TiCo2Al2 in I4/mmm, pressure: 6 GPa by MACE-MPA-0 (machine-learned potential) (remark: doubtful: it relaxed to a cell whose proportions differ from the given one's by over 8%) → lowest zone-center optical phonon frequency (negative if imaginary) 175.7 cm⁻¹
K2Ga2GeO6 in C2/m, pressure: 9 GPa by HSE06 → lowest zone-center optical phonon frequency (negative if imaginary) 120.5 cm⁻¹
B2 RhAl in Pm-3m, -3% isotropic strain within the (110) plane by PBEsol → lowest zone-center optical phonon frequency (negative if imaginary) 271.7 cm⁻¹
LiSbO2 in C2/c by PBEsol → lowest zone-center optical phonon frequency (negative if imaginary) 109.1 cm⁻¹, ⟨ε∞⟩ 4.238, n∞ (orientational average) 2.059
antiperovskite Ca3SnO in Pm-3m, +0.75% biaxial strain in the (111) plane by CHGNet 0.3.0 (machine-learned potential) → lowest zone-center optical phonon frequency (negative if imaginary) -192.3 cm⁻¹
SbGa2Al2N5 in R3m by r²SCAN (remark: doubtful) → lowest zone-center optical phonon frequency (negative if imaginary) 34.16 cm⁻¹
SrAg2Zn in R-3m by MACE-MPA-0 (machine-learned potential) → lowest zone-center optical phonon frequency (negative if imaginary) 45.28 cm⁻¹
Fr2AgGaF6 in Fm-3m, -0.75% isotropic strain within the (111) plane by PET-MAD-S 1.6 (machine-learned potential) → lowest zone-center optical phonon frequency (negative if imaginary) 64.51 cm⁻¹
MnAgZnIn in P4mm, ε_[110] = -1.5%, uniaxial by PBEsol (remark: doubtful: it relaxed to a cell whose proportions differ from the given one's by over 8%) → lowest zone-center optical phonon frequency (negative if imaginary) 74.32 cm⁻¹
PrSeF in P4/nmm by SevenNet-l3i5 (machine-learned potential) → lowest zone-center optical phonon frequency (negative if imaginary) 77.30 cm⁻¹
Sn9Si in R3m by r²SCAN → lowest zone-center optical phonon frequency (negative if imaginary) 28.34 cm⁻¹
BaZrTe3 in Cmmm by r²SCAN → lowest zone-center optical phonon frequency (negative if imaginary) -35.81 cm⁻¹